First-principles data

Si in No. 227, ordered alloy formed by replacing 1 out of every 32 Si atoms with B, neutral Si31B cell of symmetry I-43m, in shear on (111) along [11-2], other stresses relaxed
functional: DFT (r2SCAN)
d(Si–Si) (most elongated Si–Si bond, shear strain γ = 17.5%): 2.418 Å
d(Si–Si) (most elongated Si–Si bond, shear strain γ = 21%): 2.432 Å
d(Si–Si) (most elongated Si–Si bond, shear strain γ = 24.5%): 2.443 Å
d(Si–Si) (most elongated Si–Si bond, shear strain γ = 28%): 2.454 Å
d(Si–Si) (most elongated Si–Si bond, shear strain γ = 31.5%): 2.467 Å
d(Si–Si) (most elongated Si–Si bond, shear strain γ = 35%): 2.476 Å